Simulation summary

## rutile-phase TiO2 containing 1 Al and 1 Ta in place of Ti atoms per 8 formula units, fully strained (110) epilayer on MoO2, lowest-energy configuration sampled, SG Cm
DD-PBE0 on r2SCAN+rVV10 geometries results
remark: not checked against measurements; for one orientation of the dopants
calculated E_gap: 3.59 eV

## gas-phase reaction Rh(Me-amd)3 + H2 → RhH(Me-amd)2 + HMe-amd, Me-amd: N,N'-dimethylacetamidinato
transition-state theory on r2SCAN-D4//PBE0-D3(BJ) results
remark: not checked against measurements; oxidative addition wasn't searched
log10(k_obs/s⁻¹) under pseudo-first-order conditions, 100 Pa co-reactant, 200 °C: -6.2
log10(k_obs/s⁻¹) under pseudo-first-order conditions, 100 Pa co-reactant, 300 °C: -4.4
log10(k_obs/s⁻¹) under pseudo-first-order conditions, 100 Pa co-reactant, 400 °C: -3.1